Simulation summary

formula & space group & method & G [GPa] & elastic modulus [GPa] & experiment \\
\hline
cotunnite-type ZrO$_{2}$ & - & r²SCAN & 99 & 260 & ZrO2 (monoclinic, P21/c): shear modulus 96.5 GPa; ZrO2 (phase not stated): Young's modulus 210 GPa (ceramic, sintered) \\
rock-salt ScS & Fm-3m & r²SCAN & 58.9 & 149 & - \\
CaMnSi & P4/nmm, #129 & r²SCAN & 45 & 108 & - \\
Rb$_{2}$SnI$_{6}$ & Fm$\bar{3}$m, #225 & r2SCAN+rVV10 & 7 & 18 & - \\